optB88-vdW predicts that TlNO2 (P3121) (-1.2% biaxial strain in the (0001) plane) (remark: doubtful) has a hole effective mass (harmonic mean over directions) of 4.870 m0.
DFT (r2SCAN) gives Ga2Se2Te (I41md) (+0.5% biaxial strain in the (100) plane) a hole effective mass (harmonic mean over directions) of 0.492 m0, a strain energy Es of 0.188 meV/atom and a mean in-plane stress σ∥ (positive = tensile) of 0.292 GPa.
rVV10 predicts that BNH₂ (P4₃2₁2) (at 1.5 GPa) has a hole effective mass (harmonic mean over directions) of 5.653 m0.
DFT (r2SCAN) gives Pb2CdSTe2 (I4/mmm) a hole effective mass (harmonic mean over directions) of 0.139 m0.
DFT (r2SCAN) gives Sr3PbS4 (P4/mmm) a hole effective mass (harmonic mean over directions) of 0.257 m0, a Hill-averaged shear modulus GH of 33.24 GPa, a Hill-averaged Young's modulus of 82.69 GPa, an elastic stiffness c11 of 97.46 GPa and an elastic stiffness c12 of 45.28 GPa.
GLLB-SC predicts that Sb₂S₃ (R3̄c) (at 1 GPa) has a hole effective mass (harmonic mean over directions) of 0.811 m0.
DFT (r2SCAN) gives MgUSr₂O₆ (Fm3̄m) a hole effective mass (harmonic mean over directions) of 3.092 m0, a Hill-averaged shear modulus GH of 61.12 GPa, a Hill-averaged Young's modulus of 157.2 GPa, an elastic stiffness c11 of 206.6 GPa and an elastic stiffness c12 of 80.80 GPa.
mTASK predicts that ScSb₃Se₄Te₂ (Cm) (-2% uniaxial strain along [010]) has a hole effective mass (harmonic mean over directions) of 0.629 m0.
vdW-DF2 gives TlCdCrBr6 (P312) a hole effective mass (harmonic mean over directions) of 1.209 m0 and a largest local magnetic moment (spin contribution) of 2.846 μ_B.
DFT (r2SCAN) predicts that tetragonal CaTiO3 (I4/mcm) (-1.5% uniaxial strain along [001]) has a hole effective mass (harmonic mean over directions) of 1.891 m0, a strain energy Es of 2.741 meV/atom and a uniaxial stress σ (positive in tension) of -5.118 GPa.
PBEsol+D3(BJ) predicts that rhombohedral AlLaO₃ (+2.4% shear strain between [1-100] and [11-20]) (remark: doubtful) has a hole effective mass (harmonic mean over directions) of 1.458 m0.
rVV10 gives InHgTeI (P3m1) (-1.6% biaxial strain in the (0001) plane) a hole effective mass (harmonic mean over directions) of 0.288 m0, a strain energy Es of 2.277 meV/atom and a mean in-plane stress σ∥ (positive = tensile) of -0.634 GPa.
HSE06+D3(BJ) gives C₄H₆N₄O₃S₂ (P1̄) (-1.5% biaxial strain in the (100) plane) (remark: doubtful) a hole effective mass (harmonic mean over directions) of 6.732 m0.
DFT (r2SCAN) predicts that ZnAg₂SiSe₂Te₂ (C2) (on the lattice of Ag2CdSiSe2Te2) has a hole effective mass (harmonic mean over directions) of 0.235 m0.
mBJ predicts that CS2 (P42/mnm) (at 2 GPa) (remark: doubtful) has a hole effective mass (harmonic mean over directions) of 0.895 m0.
MGGAC gives AlBNP (C2/m) a hole effective mass (harmonic mean over directions) of 0.779 m0.
r²SCAN+rVV10 predicts that C₅H₄N₂O₃S₂ (P1̄) (at 4 GPa) has a hole effective mass (harmonic mean over directions) of 1.440 m0.
DFT (PBEsol) gives CdCu₂O₄ (I4₁/a) (remark: doubtful: the gap is so narrow that the bands may be inverted) a hole effective mass (harmonic mean over directions) of 3.017 m0.
DFT (PBEsol) predicts that Mg2GeS4 (Fd-3m) (remark: doubtful: the gap is so narrow that the bands may be inverted) has a hole effective mass (harmonic mean over directions) of 0.225 m0.
HSE06+D3(BJ) predicts that C₆H₄BCl₃N₂Te (C2/m) (remark: doubtful) has a hole effective mass (harmonic mean over directions) of 1.383 m0.
DFT (PBEsol) predicts that InKI₃ (R3̄) has a hole effective mass (harmonic mean over directions) of 0.747 m0, a Hill-averaged shear modulus GH of 4.53 GPa, a Hill-averaged Young's modulus of 12.29 GPa, an elastic stiffness c11 of 21.24 GPa and an elastic stiffness c12 of 11.03 GPa.
DFT-LDA predicts that C₄H₉PO₄Se (Pc) has a hole effective mass (harmonic mean over directions) of 1.502 m0.
EV93 gives Sc₂S₂Te (Immm) a hole effective mass (harmonic mean over directions) of 0.303 m0.
DFT (PBEsol) predicts that AgFeClBr3 (P1) (remark: doubtful) has a hole effective mass (harmonic mean over directions) of 1.720 m0.